First-principles data

r2SCAN on r2SCAN+rVV10 geometries gives a C atom (in C6H15HfN2; bonded to 3 H and C; 2.5 Å above the adsorbate-free surface's top heavy atom) of the adsorbed product of the step O-Hf(NEtMe)3* → O-Hf(NEtMe)(NMeCHMe)* + HNEtMe (earlier: Hf(NEtMe)4 binds at O-H and loses NEtMe as HNEtMe) on SiO2(101) (α-cristobalite, single SiOH: 4.9 nm⁻²) (coverage 0.61 per nm²) (remark: the product may have lower forms) a C Bader charge (ground state) of 0.03 e, a Q_Bader of C (final state, incl. core-hole charge) of -1.08 e and an extra electrons in the adsorbate's Bader volumes with the core hole relative to the ground state (overestimate of charge transfer) of 0.09.